Q: What does r2SCAN give for the Ti-Pt-In compound TiPt9In2 (P4/mmm)?
A: The minimum Pt–Pt interatomic distance is 2.74 Å, the minimum titanium–platinum bond distance d_min is 2.74 Å and the minimum platinum–indium bond distance d_min is 2.82 Å.

Q: What does r2SCAN+rVV10 give for C15H15ClF3NO3S (P-1)?
A: The minimum carbon–sulfur bond distance d_min is 1.70 Å and the minimum carbon–chlorine bond distance d_min is 1.73 Å.